First-principles data

tetragonal PdCo2V4Mn (I4/mmm) was studied in PBEsol, where its magnetization M equals 0.59 Bohr magnetons per atom. cubic ZnCoIrTa (F-43m) was studied in HSE06, where its magnetization M equals 0.25 Bohr magnetons per atom.